| crystal | symmetry | system | method | result |
|---|---|---|---|---|
| tetragonal Cu₂MnSnTe₄ | I4̄2m | - | r2SCAN+rVV10 | largest atomic moment 4.31 μB; magnetisation 0.00 T; lead of parallel spins over the best other order -16 meV per magnetic atom |
| LaPd6Sn4 | P-6m2 | neutral Sn vacancy, Sn-rich | r2SCAN | formation energy 1.99 eV |
| monoclinic Pt₂SnSb₂Te | P2₁ | - | r2SCAN | formation energy -0.46 eV/atom |
| orthorhombic ZrMnFe | Cmcm | - | r2SCAN | magnetic moment 0.00 μB/atom |